- Mg20Sb13 (No. 166): r2SCAN+rVV10 Wulff-averaged surface energy 0.27 J m-2, fractional area of the dominant set of symmetry-equivalent faces on the Wulff polyhedron 60 %, equilibrium crystal shape (ECS) flatness 3.25, elongation of the equilibrium crystal habit 1, nanoparticle formation energy (size 5 nm) -0.284 eV/atom